transition-state theory on r²SCAN+rVV10 run on SiOCH model surface of methylated a-SiO₂ (2.8 Si-CH₃/nm², 1.4 OH/nm²), bis(acetylacetonato)dicarbonylruthenium adsorbed, 1.45 nm² slab cell, gas phase at 10 Pa (remark: not checked against measurements; one patch of a glass that a learned potential made; the slab may have a lower form) finished: log10 of the equilibrium fractional coverage by the intact molecule, ignoring reactions (250 °C) = -6.3